Q: What does r2SCAN+U give for the barium calcium plutonium oxide Ba3CaPu2O9 [P321]?
A: The E_hull is 0.0 meV per atom and the mass density is 7.31 g/cm3.

Q: What does r²SCAN give for the calcium copper silicide Ca2CuSi3 [Fmmm]?
A: The Cu 3d orbital occupancy per atom is 9.8, the centre of gravity of the occupied Cu 3d states with respect to the Fermi energy is -3.60 eV, the Si 3p orbital occupancy per atom is 3.5 and the centre of gravity of the occupied Si 3p states with respect to the Fermi energy is -3.02 eV.